DFT-PBEsol gives AuTaBr6 (R-3) (at 8 GPa) a CBM effective mass of 1.07 m_e. DFT (LDA) gives C4H8N10O8 (P-1) (+1.6% biaxial strain in the (010) plane, other dimensions held) (remark: doubtful) a CBM effective mass of 5.01 m_e. optB88-vdW predicts that chalcopyrite CuGaTe2 (-1.5% [100] uniaxial strain) has a CBM effective mass of 0.04 m_e. r2SCAN+D3(BJ) predicts that C7H7NO2Te4 (P21/c) (remark: doubtful) has a CBM effective mass of 3.30 m_e. DFT (LDA) predicts that C5H3I2N (Fmm2) (pressure: 1 GPa) has a CBM effective mass of 0.73 m_e. SCAN gives MgGeP2 (I-42d) (remark: doubtful) a CBM effective mass of 0.36 m_e. DFT-r2SCAN gives AgYF4 (P4/mmm) (cell parameters taken from AgSbF4) a CBM effective mass of 0.57 m_e. DFT-PBEsol predicts that Sr2Ca2Mg2P2BiSb (Cm) has a CBM effective mass of 0.29 m_e. DFT (LDA) gives ordered BiTeI0.5Cl0.5 (P3m1) a CBM effective mass of 0.22 m_e. DFT-PBEsol predicts that Mg6TiO8 (Fm-3m) (remark: doubtful) has a CBM effective mass of 2.74 m_e. DFT-PBEsol predicts that PbLaPSe (R3m) has a CBM effective mass of 0.57 m_e. DFT-HSE06 gives Mg2CuAlTe4 (I-42m) a CBM effective mass of 0.17 m_e.